First-principles data

cubic HfO2 by mBJ => calculated band gap 5.7 eV; vs measured: HfO2 (phase not stated): band gap 5.8 eV